DFT results

Compound & Space group & System & Theory & Remark & Result \\
\hline
AlGaZnO4 & Imma, No. 74 & point defect Ga_Zn & DFT-HSE06 & - & (+/0) CTL above the VBM 5.05 eV; (+/0) CTL below the CBM 0.05 eV \\
AgCu4U(110) surface & F-43m, No. 216 & top layer UCu2Ag, then 2 Cu & DFT-r2SCAN & - & work function φ 3.02 eV \\
beta-tungsten oxide (W10O29) & - & (001) surface, top layer O, then O, WO, O, O, W, O and O & DFT-r2SCAN & - & work function φ 7.00 eV \\
h-BN & P63/mmc & vacancy of N next to interstitial H & DFT-HSE06 & - & binding energy for Fermi level at the valence band maximum (positive if bound) -0.04 eV; binding energy for Fermi level in the middle of the gap (positive if bound) 2.80 eV; binding energy for Fermi level at the conduction band minimum (positive if bound) 0.51 eV; binding energy for neutral defects (positive if bound) 4.22 eV \\
Sr2Bi2O2S3 & C2/m & Sn on Bi's site & DFT-HSE06 & - & (+/-) CTL above the VBM 0.85 eV; (+/-) CTL below the CBM 1.23 eV \\
Hf3GeO8 & I-42m & N on O's site, site 8i at 0.21 0.21 0.41 & r2SCAN with HSE06 band edges & - & (3+/2+) CTL above the VBM 1.19 eV; (3+/2+) CTL below the CBM 5.19 eV; (0/-) CTL above the VBM 1.77 eV; (0/-) CTL below the CBM 4.62 eV \\
Ga2Ag2TeS3 & C2, No. 5 & point defect V_Ag & DD-RSH-CAM & further charges may be stable & (0/-) CTL above the VBM 0.30 eV; (0/-) CTL below the CBM 2.03 eV \\
ε-CoSi & - & As at infinite dilution & DFT-r2SCAN & it replaces Si; with a chemical potential of -0.96 eV for the replaced atom & enthalpy of solution from the pure element 0.64 eV \\